Simulation summary

an extra In atom in amorphous Ir45Ta55, relaxed from the largest voids, mean over sites by RPBE on r2SCAN geometries (remark: not checked against measurements; a learned potential made the glass) -> insertion energy relative to bulk In 1.35 eV, solution energy at the saddle point of the lowest-barrier hop, relative to bulk In 2.84 eV
reaction Ir(cod)Cp(g) + 33/2 O2(g) → Ir(s) + 13 CO2(g) + 3/2 H2(g) + 7 H2O(g), cod: 1,5-cyclooctadiene by ωB97M-V with measured sublimation enthalpies (remark: this method missed its lab check) -> ΔH(298 K) of reaction -71.11 eV
HfH(NH₂)Cl₂(ads) → Hf(NH₂)Cl₂(ads) + H(ads) on HfN(100) with mixed Hf/N termination by harmonic transition-state theory on rev-vdW-DF2 (remark: this method missed its lab check on barriers) -> log10 k_f(200 °C) in s⁻¹ -2.0, log10 k_f(300 °C) in s⁻¹ 0.7, log10 k_f(400 °C) in s⁻¹ 2.7, log10 of the reverse rate constant in s⁻¹ at 300 °C, per site at unit coverages 9.9
bare Cu(100), N atom (in NH2; bonded to 2 H, and to 2 Cu of the surface; one of 2 alike) of the adsorbed product of the step N2H4 → NH2* + NH2* (N2H4 dissociates at its N-N bond), coverage 0.99 per nm² by PBEsol ΔSCF on r2SCAN+rVV10 geometries (remark: not checked against measurements; the product may have lower forms) -> vacuum-referenced N 1s binding-energy shift (work function of the adsorbate-free surface added) vs. gas-phase N₂H₄ (N bonded to 2 H and N) -3.59 eV